We ran r2SCAN on r2SCAN+rVV10 geometries on a Si atom (in SiH3; bonded to 3 H, and to 2 Ti of the surface) of the adsorbed product of the step SiH3(NiPr2) → SiH3* + NiPr2* on bare TiN (100) substrate (surface coverage 0.86 nm⁻²) (remark: the product may have lower forms) and found that its Bader charge of Si (ground state) is 1.47 e, its Bader charge of Si (with the core hole, counting its charge) is 0.91 e and its adsorbate's gain of Bader electrons with the core hole (which overstates the charge transfer) is 0.67.

We ran LAK on r2SCAN geometries on a Zn atom (bonded to 4 O; 3.24 Å from the defect) at an O vacancy holding one H (charge -1; as H on metal; the missing O was bonded to 1 In, 1 Ga and 1 Zn; nearest metals Zn at 1.7 Å, Ga at 1.7 Å, In at 2.3 Å, In at 2.8 Å and Zn at 3.2 Å) in In-Ga-Zn oxide (amorphous, 2:1:3 metal atomic ratio) (remark: such values missed their lab check; a learned potential made the glass; it may ionize in a larger cell; metals trap two of the electrons, and in HSE06 such forms are almost never as stable as charge +1) and found that its quadrupole coupling C_Q of ⁶⁷Zn is 23.5 MHz.

When the ligand transfer F* + SiCl4 → Cl* + SiFCl3, which hands Cl to a top Hf atom (originally bonded to 6 F; already with 2 Cl in place of as many F) on HfF₄ (100) (1.52 nm^2 surface supercell) is calculated with RPBE//r2SCAN+rVV10 (remark: not checked against measurements), the adsorption energy before reaction (negative if bound) is 0.28 eV.

We ran rev-vdW-DF2 on the surface reaction SiClOCH₃(a) → CH₃O(a) + SiCl(a) on ZrSi₂(021) terminated by Si (cell with c < a < b) (remark: this method missed its lab check; the barrier may be too low, as DFT didn't follow the whole path) and found that its activation barrier from the adsorbed reactant is 0.54 eV.

We ran r2SCAN on the (C_S + F_S) complex in 2H-moly disulfide (2H polytype, at the measured lattice, charge 0, C3v symmetry, local vibrational mode: the highest of 2) and found that its harmonic wavenumber is 643 cm-1 and its harmonic wavenumber (¹³C in place of ¹²C at the defect's C) is 622 cm-1.

We ran r2SCAN on a Ti atom (bonded to 5 N at 1.97 to 2.12 Å and 1 F at 2.37 Å; bonded to the added F; 2.2 Å into the electrode from the electrode's outer plane) at interstitial F (2.3 Å into the electrode from the electrode's outer plane) in a stack of m-HfO₂(010) with TiN(001) top and bottom electrodes (remark: one small model of the interface; the stack has a lower, rebuilt form; includes a wider rearrangement of the stack; atoms move off their sites) and found that its Bader charge of Ti (ground state) is 1.78 e.

When an orthorhombic (Pca2_1) Hf₀.₅Zr₀.₅O₂(001) ferroelectric capacitor with O-terminated RuO₂(100) electrodes at zero bias (8 cation planes thick, ordered alloy, rutile RuO2 strained to fit the film, abrupt single-domain model, polarization counted from cubic fluorite, with 1/2 O removed and 1/2 N added for each outermost cation at its top interface, polarized toward the top interface) is calculated with LDA on r2SCAN+rVV10 geometries (remark: not checked against measurements; an electrode reconstructed; an energy is sensitive to spin; the film became distorted at an interface; the reference film became distorted at an interface; includes any change in the interface's reconstruction), the energy change from the stoichiometric interface (relative to O2 and N2 at 0 K, uncorrected) is 3.05 eV per O replaced.

We ran LAK with a full core hole on r2SCAN geometries on an O atom (neighbours Zn at 2.00 Å (which has 4 O), In at 2.09 Å (4 O), Zn at 2.11 Å (4 O), In at 2.30 Å (6 O); 2.69 Å from the defect) at an O vacancy (charge +2; the missing O was bonded to 2 In and 2 Zn; nearest metals Zn at 2.1 Å, In at 2.2 Å, In at 2.3 Å, Zn at 2.4 Å and Zn at 3.2 Å) in In-Ga-Zn oxide (amorphous, 5:1:6 metal atomic ratio) (remark: such values missed their lab check; a learned potential made the glass) and found that its shift of the onset of the O K-edge absorption (relative to the same atom without the defect) is -0.09 eV and its shift of the centroid of the O K-edge absorption (relative to the same atom without the defect) is 0.13 eV.

We ran r2SCAN+rVV10 on the reaction O-H* + WCl5 → O-WCl4* + HCl (first ligand exchange) on hydroxylated HfO₂ (monoclinic) (1̄11), 2.3 terminal + 2.3 bridging OH/nm^2 (periodic surface cell, 1.31 nm²) (remark: this method missed its lab check on barriers; a higher saddle may lie on the way; other bonds change too) and found that its activation barrier (from the adsorbed state) is 1.52 eV.

We ran ωB97M(2) with measured sublimation enthalpies on the Mo(C₆H₆)₂/N₂H₄ process for Mo, Mo(C₆H₆)₂(g) + 18 N₂H₄(g) → Mo(s) + 12 HCN(g) + 24 NH₃(g) (remark: the same calculation in ωB97M-V missed its lab check) and found that its reaction enthalpy at 298 K is -15.62 eV.

We ran harmonic transition-state theory on optB88-vdW//rev-vdW-DF2 on the reaction AlH3(N(CH3)3)* → AlH2(N(CH3)3)* + H* on Al/Ir-terminated IrAl(110) precovered with 9.8 F per nm² (1.02 nm² cell) (remark: the same calculation in rev-vdW-DF2 missed its lab check on clean surfaces' barriers; the surface itself rearranges; a bond is so stretched that an adsorbate may be little more than its pieces; the layer rearranges into a lower form than its reference; it may split as it lands; the layer has a lower arrangement that the search missed; counts from the reactant's rearranged layer; the top may be too high, as its layer is in a higher form than the reactant's; the search may have missed a lower arrangement of the layer; may include a further rebuilding of the surface; may be too fast, as any rise to the separated fragments isn't counted) and found that its log10 of the forward rate constant in s⁻¹ (200 °C) is 8.6, its log10 of the forward rate constant in s⁻¹ (300 °C) is 9.4 and its log10 of the forward rate constant in s⁻¹ (400 °C) is 10.0.

When the gas-phase dissociative electron attachment e⁻ + CrO2(OH)(OiPr) → CrO2(OiPr)⁻ + OH is calculated with PBE0-D3(BJ)//ωB97X-D3(BJ) (remark: not checked against measurements; the double hybrid and the other functionals disagree), the thermochemical threshold energy at 0 K is 0.73 eV.

We ran ωB97M-V//ωB97X-D3(BJ) on the gas-phase dissociation MgH(NEt2)⁻ → Mg(NEt2)⁻ + H (remark: not checked against measurements; the ion is at best metastable) and found that its dissociation energy at 0 K is 2.00 eV.

When the Auᵢ defect in 2H-molybdenum(IV) telluride is calculated with r2SCAN+rVV10 with HSE06 band edges (remark: a lower state may be missing), the highest stable charge is 1 e and the lowest stable charge is -1 e.

When layered hexagonal phase of ZnO with a calcium cation fraction of 41.7%, constrained to stay flat (σ = 0, single SQS configuration, Zn₂₈Ca₂₀O₄₈) is calculated with r2SCAN+rVV10, the mean Bader charge of Zn is 1.27 e, the mean Bader charge of Ca is 1.52 e and the mean Bader charge of O is -1.37 e.

When interstitial C in Ag (Fm-3m) (most stable site, C next to 6 Ag) is calculated with r2SCAN, the shortest C-Ag distance is 2.18 Å and the distance of C from the nearest ideal Ag site is 2.05 Å.

When (101̄0) cleavage of molybdenum monocarbide (MoC) (P6̄m2, No. 187) (WC prototype, cleavage through the 1.68 Å interlayer gap, complementary C and Mo terminations) is calculated with PBEsol on rescaled r2SCAN geometries (remark: not checked against measurements), the relaxed work of separation (both faces together, in the 1×1 cell) is 6.96 J/m², the rigid work of separation (both faces together, unrelaxed) is 7.92 J/m² and the peak traction (in rigid separation, estimated at r2SCAN's peak opening) is 60.9 GPa.

We ran r2SCAN+rVV10//rev-vdW-DF2 on SiH₂Cl₂* dissociation to SiHCl₂* + H* on the Co/Si termination of CoSi(100), Cp-precovered at 1.9 nm⁻² (cell cross-section 1.56 nm^2) (remark: the same calculation in rev-vdW-DF2 missed its lab check on clean surfaces' barriers; the slab's lower magnetic state isn't used) and found that its activation barrier from the adsorbed reactant is 0.29 eV, its reverse activation barrier from the separately adsorbed products is 0.37 eV and its energy of the transition state relative to the gas-phase reactant is -1.78 eV.

We ran r2SCAN on r2SCAN+rVV10 geometries on one NH3 molecule in silicon-rich amorphous SiN:H containing 13 at.% hydrogen (modeled as Si₅₂N₅₆H₁₆) (remark: not checked against measurements; the glass is a bond-switching model; for the intact gas, which may also react with the glass; in some cells the gas only turns or shifts at the saddle, or a lower path may be missing, or the gas reacts beyond the saddle, or one of the path's saddles is unconfirmed, so the barrier may be too low) and found that its barrier to permeation (highest point of the easiest path through the glass, relative to the free gas, median over 5 cells) is 3.47 eV and its barrier to diffusion (highest point of the easiest path through the glass, relative to the lowest site, median over 5 cells) is 3.81 eV.

We ran r2SCAN with HSE06 band edges on Te on P's site in zinc-blende AlP (F-43m) (with the pure elements as reservoirs) (remark: not checked against measurements) and found that its formation energy with Fermi level in mid gap is 0.60 eV and its most stable charge with Fermi level in mid gap is 1 e.

We ran HSE06-D3(BJ)//r2SCAN+rVV10 on the reaction Sc* + NH3(g) → Sc(NH3)* at a top Sc atom (originally bonded to 6 F) on ScF₃ (100) facet at its site of sixfold coordination (1.62 nm^2 surface supercell) (remark: not checked against measurements; a state may be metastable) and found that its reaction energy of the ligand's uptake is -1.28 eV.

We ran ωB97M-V/SMD//B3LYP-D4 on water-induced Si-O bond cleavage of the Si(CH₂CH₂CF₃)(OH)₂-OSiH₃ cluster (low-k film or silane monolayer model) in aqueous solution (associative route in pure H₂O, 3 explicit waters in addition to the reactants) (remark: this method missed its lab check) and found that its gas-phase electronic part of the Gibbs energy barrier at 25 °C is 21.4 kJ/mol, its continuum solvation part of the Gibbs energy barrier at 25 °C is 12.1 kJ/mol, its zero-point part of the Gibbs energy barrier at 25 °C is 14.9 kJ/mol, its thermal enthalpy part of the Gibbs energy barrier at 25 °C is -6.4 kJ/mol and its entropic (-TΔS) part of the Gibbs energy barrier at 25 °C is 62.0 kJ/mol.

We ran r2SCAN with semicore states on an O atom (bonded to 4 Zn at 1.90 to 2.06 Å) in non-crystalline In-Zn oxide of metal composition In:Zn = 1:5 (melt-quench model no. 6, without defects) (remark: such values missed their lab check; a learned potential made the glass) and found that its quadrupole coupling C_Q of ¹⁷O is -2.62 MHz.

We ran RPBE//r2SCAN+rVV10 on the reaction 1/2 Br2(g) → Br(surface) on Br adsorbed on clean ZrN(100), coverage 4.8 nm⁻² (0.84 nm^2 surface supercell) (remark: not checked against measurements) and found that its mean reaction energy (from zero up to this coverage) is -2.26 eV and its mean reaction energy (from 2.4 per nm² up to this coverage) is -2.06 eV.